Computed values

r2SCAN meta-GGA run on F4FeITl2 (Amm2, orthorhombic) finished: net spin moment = 0.0 μB/atom
r2SCAN meta-GGA run on BrCaS2Sb (Pnma, orthorhombic) finished: net spin moment = 0.0 μB/atom